With r2SCAN solubilities by mass action, with pair-diffusion equations, we obtain for 100 nm of Ge with 4×10²⁰ cm⁻³ Ga on 1×10¹⁶ cm⁻³ Sb, after 6 s at 780 °C an active dopant concentration at the surface of 39.8 10¹⁹ cm⁻³.

Calculations on 30 nm Ge layer doped with 1×10²⁰ cm⁻³ Ga on a substrate doped with 5×10¹⁷ cm⁻³ P after annealing at 680 °C for 55 s with VASP (r2SCAN) with the Fermi model yield an active dopant concentration at the surface of 10.0 10¹⁹ cm⁻³.

Calculations on 37 nm P-doped Si (7.5×10²⁰ cm⁻³) on B-doped Si (1×10¹⁸ cm⁻³) after annealing at 1250 °C for 0.0018 s with 0.6 times the interstitial concentration with r2SCAN solubility by mass action in a pair-diffusion simulation yield an active dopant concentration at the surface of 32.4 10¹⁹ cm⁻³.

Calculations on 30-nm-thick silicon film containing 1×10²¹ arsenic atoms/cm³ on a wafer with 1×10¹⁷ boron atoms/cm³ after 0.0025 seconds at 1250 °C with 2 times as many interstitials with r2SCAN solubility by mass action in a pair-diffusion simulation yield an active dopant concentration at the surface of 21.3 10¹⁹ cm⁻³.